First-principles data

amorphous In-Ga-Zn-O (In:Ga:Zn = 2:1:3), O atom (bonded to 1 In and 3 Zn; to 4 Zn without the defect; 3.55 Å from the defect) at an O vacancy (charge +2; the missing O was bonded to 1 Ga and 2 Zn; nearest metals Zn at 2.0 Å, Ga at 2.4 Å, Zn at 2.7 Å, Zn at 2.8 Å and Ga at 3.3 Å); r²SCAN (remark: such values missed their lab check; a learned potential made the glass; includes a lasting rearrangement of the glass); quadrupole coupling C_Q of ¹⁷O: 3.18 MHz; field-gradient asymmetry η: 0.70
amorphous In-Ga-Zn oxide (In:Ga:Zn = 1:4:1), O atom (bonded to 3 Ga; 2.37 Å from the defect) at an O vacancy holding two H (charge 0; as two H on metals; the missing O was bonded to 2 Ga and 1 Zn; nearest metals Ga at 1.8 Å, Ga at 2.4 Å, Zn at 2.6 Å, Ga at 3.0 Å and Ga at 3.6 Å); r²SCAN (remark: such values missed their lab check; a learned potential made the glass; includes a lasting rearrangement of the glass); quadrupole coupling C_Q of ¹⁷O: 6.59 MHz; field-gradient asymmetry η: 0.17
amorphous indium-gallium oxide (1:2 In:Ga), O atom (bonded to 3 Ga; 3.18 Å from the defect) at an O vacancy with two H 3.5 and 4.1 Å away (charge 0; as two H on metals; the missing O was bonded to 1 In and 2 Ga; the metals nearest to the vacant site are Ga at 2.0 Å, In at 2.0 Å, Ga at 2.3 Å, In at 3.0 Å and In at 3.5 Å); LAK on r2SCAN geometries (remark: such values missed their lab check; a learned potential made the glass); quadrupole coupling C_Q of ¹⁷O: 6.04 MHz
amorphous indium-zinc oxide (1:2 In:Zn), O atom (bonded to 2 In and 2 Zn at 1.99 to 2.34 Å), defect-free, quenched sample 7; LAK on r2SCAN geometries (remark: such values missed their lab check; a learned potential made the glass); quadrupole coupling C_Q of ¹⁷O: 3.39 MHz
amorphous In-Ga-Zn-O (In:Ga:Zn = 1:3:6), O atom (bonded to 2 Ga and 1 Zn; 2.73 Å from the defect) at an O vacancy (charge 0; the missing O was bonded to 2 Ga and 1 Zn; nearest metals Ga at 1.5 Å, Ga at 1.6 Å, Zn at 2.4 Å, Ga at 3.3 Å and Zn at 3.5 Å); LAK on r2SCAN geometries (remark: such values missed their lab check; a learned potential made the glass); quadrupole coupling C_Q of ¹⁷O: 4.36 MHz
amorphous gallium-zinc oxide (2:1 Ga:Zn), O atom (bonded to 2 Ga and 1 Zn; 2.82 Å from the defect) at interstitial H (charge -1; as a hydroxyl; nearest metals Ga at 2.5 Å, Ga at 2.5 Å, Ga at 2.6 Å, Ga at 3.0 Å and Ga at 3.1 Å); r²SCAN (remark: such values missed their lab check; a learned potential made the glass; metals trap two of the electrons; includes a lasting rearrangement of the glass; the sign means little, as η is near 1); quadrupole coupling C_Q of ¹⁷O: -5.30 MHz; field-gradient asymmetry η: 0.99
amorphous In-Ga-Zn-O (In:Ga:Zn = 2:1:2), O atom (bonded to 3 In and 1 Ga; 3.24 Å from the defect) at an O vacancy holding two H (charge +2; as one H on metal and a hydroxyl; the missing O was bonded to 3 In and 1 Zn; nearest metals Zn at 1.9 Å, In at 2.1 Å, In at 2.2 Å, Ga at 3.7 Å and In at 3.8 Å); r²SCAN (remark: such values missed their lab check; a learned potential made the glass); quadrupole coupling C_Q of ¹⁷O: -4.38 MHz; field-gradient asymmetry η: 0.70
amorphous In-Zn oxide (In:Zn = 2:1), O atom (bonded to 4 In at 2.20 to 2.33 Å), defect-free, quenched sample 4; LAK on r2SCAN geometries (remark: such values missed their lab check; a learned potential made the glass); quadrupole coupling C_Q of ¹⁷O: -1.80 MHz
amorphous gallium-zinc oxide (5:1 Ga:Zn), O atom (bonded to 2 Ga and 1 Zn; 3.53 Å from the defect) at an O vacancy (charge 0; the missing O was bonded to 3 Ga; nearest metals Ga at 1.2 Å, Ga at 1.7 Å, Ga at 2.6 Å, Ga at 3.1 Å and Ga at 3.1 Å); HSE06 on r2SCAN geometries (remark: such values missed their lab check; a learned potential made the glass; includes a lasting rearrangement of the glass); quadrupole coupling C_Q of ¹⁷O: 5.53 MHz
amorphous In-Ga-Zn-O (In:Ga:Zn = 3:2:1), O atom (bonded to 3 In; 3.33 Å from the defect) at interstitial H (charge -1; as a hydroxyl; nearest metals Ga at 2.5 Å, In at 2.7 Å, In at 2.9 Å, In at 2.9 Å and In at 3.0 Å); r²SCAN (remark: such values missed their lab check; a learned potential made the glass; it may ionize in a larger cell; metals trap two of the electrons, and in HSE06 such forms are almost never as stable as charge +1; includes a lasting rearrangement of the glass); quadrupole coupling C_Q of ¹⁷O: 5.48 MHz; field-gradient asymmetry η: 0.53
amorphous In-Ga-Zn-O (In:Ga:Zn = 2:3:1), O atom (bonded to 2 In and 1 Zn; 2.76 Å from the defect) at interstitial H (charge +1; as a hydroxyl; nearest metals Zn at 2.5 Å, Ga at 2.6 Å, In at 2.6 Å, In at 2.7 Å and In at 2.7 Å); r²SCAN (remark: such values missed their lab check; a learned potential made the glass); quadrupole coupling C_Q of ¹⁷O: 5.32 MHz; field-gradient asymmetry η: 0.48
amorphous indium-gallium oxide (1:5 In:Ga), O atom (of a hydroxyl; neighbours Ga at 1.86 Å (which has 4 O), In at 2.11 Å (6 O); H at 1.001 Å; 1.0 Å from the defect) at interstitial H (charge -1; as a hydroxyl; nearest metals Ga at 2.2 Å, Ga at 2.3 Å, In at 2.7 Å, Ga at 3.3 Å and Ga at 3.6 Å); LAK on r2SCAN geometries (remark: such values missed their lab check; a learned potential made the glass; the structure isn't a minimum in HSE06; it may ionize in a larger cell; metals trap two of the electrons, and in HSE06 such forms are almost never as stable as charge +1; the sign means little, as η is near 1); quadrupole coupling C_Q of ¹⁷O: -5.38 MHz; field-gradient asymmetry η: 0.91
amorphous InGaZnO4 (cooled at 3 K/ps), O atom (bonded to 2 In and 1 Ga; to 2 In, 1 Ga and 1 Zn without the defect; 3.45 Å from the defect) at interstitial H (charge +1; as a hydroxyl; nearest metals Zn at 2.3 Å, Zn at 2.4 Å, Zn at 2.5 Å, Ga at 2.6 Å and In at 2.9 Å); LAK on r2SCAN geometries (remark: such values missed their lab check; a learned potential made the glass; includes a lasting rearrangement of the glass); quadrupole coupling C_Q of ¹⁷O: -4.41 MHz
amorphous gallium-zinc oxide (1:5 Ga:Zn), O atom (bonded to 1 Ga and 2 Zn at 1.84 to 1.95 Å), defect-free, quenched sample 4; LAK on r2SCAN geometries (remark: such values missed their lab check; a learned potential made the glass); quadrupole coupling C_Q of ¹⁷O: 4.95 MHz
amorphous In-Ga-Zn-O (In:Ga:Zn = 3:1:1), O atom (bonded to 2 In and 2 Ga at 1.94 to 2.24 Å), defect-free, quenched sample 7; r2SCAN with semicore states (remark: such values missed their lab check; a learned potential made the glass); quadrupole coupling C_Q of ¹⁷O: 1.70 MHz
amorphous indium-gallium oxide (2:1 In:Ga), O atom (bonded to 3 In at 2.09 to 2.15 Å), defect-free, quenched sample 6; LAK on r2SCAN geometries (remark: such values missed their lab check; a learned potential made the glass); quadrupole coupling C_Q of ¹⁷O: 4.17 MHz